Computed values

## Cr₂GaO₆Sc in No. 146
r²SCAN+U results
max. phonon frequency: 704 cm^-1
ω_LO,max at Γ: 697 cm^-1
arithmetic mean of the phonon frequencies: 399 cm^-1
θ_D (from mean phonon frequency): 766 K
width of the largest phonon bandgap: 21 cm^-1
zero-point energy: 74.3 meV atom⁻¹

## MgGaN in P4/nmm
r²SCAN results
volume: 12.5 Å3/atom